DFT results

formula  case  theory  remark  result
InGaZnO4 glass  one H2 molecule, site of lowest insertion energy in one supercell, nearest atom of the unperturbed glass 2.04 Å from its center, tightest contact H–O 1.99 Å, thermal motion neglected  r2SCAN+rVV10  a learned potential made the glass; bonds of the glass change; for the intact gas, which may also react with the glass  net charge of the molecule from Bader analysis 0.00 e; molecular bond length d 0.766 Å; maximum displacement d_max of any glass atom 0.76 Å; glass-network distortion energy ΔE_dist 0.11 eV
H-free amorphous silicon oxycarbide with 9 at.% C (Si42C10O64 model)  one NO molecule, site of lowest insertion energy in one supercell, nearest atom of the unperturbed glass 3.09 Å from its center, tightest contact N–O 2.90 Å, thermal motion neglected  r2SCAN+rVV10  the glass is a bond-switching model; the search can miss sites where the gas takes an electron or reacts  net charge of the molecule from Bader analysis -0.01 e; molecular spin population as a fraction of that of the isolated molecule 0.97; molecular bond length d 1.163 Å; maximum displacement d_max of any glass atom 0.02 Å; glass-network distortion energy ΔE_dist 0.00 eV
amorphous SiO2 with one OH group to six Si (modelled as Si36O75H6)  one CO molecule, at one cell's bottleneck, in a ring of 6 Si and 6 O atoms, centred 1.93 Å from the nearest atom of the undisturbed glass, closest contact C to O 2.47 Å, at the transition state  r2SCAN+rVV10  the glass is a bond-switching model  net charge of the molecule from Bader analysis -0.05 e; molecular bond length d 1.143 Å; maximum displacement d_max of any glass atom 0.66 Å; glass-network distortion energy ΔE_dist 0.41 eV
a-Si:H (10% H, H12Si108 cell)  one CO molecule, site of lowest insertion energy in one supercell, nearest atom of the unperturbed glass 2.88 Å from its center, tightest contact C–Si 2.62 Å, thermal motion neglected  r2SCAN+rVV10  a learned potential made the glass; for the intact gas, which may also react with the glass  net charge of the molecule from Bader analysis -0.26 e; molecular bond length d 1.155 Å; maximum displacement d_max of any glass atom 0.11 Å; glass-network distortion energy ΔE_dist 0.06 eV
porous low-k organosilicate glass (SiCOH) with two methyl groups per three Si atoms (simulated as Si27C18O45H54)  one HCl molecule, site of lowest insertion energy in one supercell, nearest atom of the unperturbed glass 3.01 Å from its center, tightest contact H–O 1.78 Å, thermal motion neglected  r2SCAN+rVV10  the glass is a bond-switching model  net charge of the molecule from Bader analysis -0.04 e; molecular bond length d 1.309 Å; maximum displacement d_max of any glass atom 0.10 Å; glass-network distortion energy ΔE_dist 0.03 eV
hydrogenated amorphous SiC with 42 atomic percent hydrogen (simulated as Si40C44H60)  one NH3 molecule, static structure, most stable location in one simulation box, center-to-nearest-atom distance in undisturbed glass: 2.42 Å, shortest H···H contact: 1.77 Å  r2SCAN+rVV10  the glass is a bond-switching model  net charge of the molecule from Bader analysis -0.01 e; longest intramolecular bond length 1.020 Å; maximum displacement d_max of any glass atom 0.32 Å; glass-network distortion energy ΔE_dist 0.03 eV
organosilicate glass (SiCOH) with one methyl group to three Si (modelled as Si30C10O55H30)  one N2 molecule, at one cell's lowest site, centred 2.81 Å from the nearest atom of the undisturbed glass, closest contact N to H 2.88 Å, at rest  r2SCAN+rVV10  the glass is a bond-switching model  net charge of the molecule from Bader analysis 0.00 e; molecular bond length d 1.112 Å; maximum displacement d_max of any glass atom 0.17 Å; glass-network distortion energy ΔE_dist 0.00 eV
hydrogenated amorphous silicon carbonitride (a-SiCN:H, 21 at.% H, Si46N32C26H28 cell)  one NO molecule, site of lowest insertion energy in one supercell, nearest atom of the unperturbed glass 2.16 Å from its center, tightest contact O–H 2.21 Å, thermal motion neglected  r2SCAN+rVV10  the glass is a bond-switching model; the search can miss sites where the gas takes an electron or reacts; for the intact gas, which may also react with the glass  net charge of the molecule from Bader analysis -0.14 e; molecular spin population as a fraction of that of the isolated molecule 0.97; molecular bond length d 1.174 Å; maximum displacement d_max of any glass atom 0.17 Å; glass-network distortion energy ΔE_dist 0.03 eV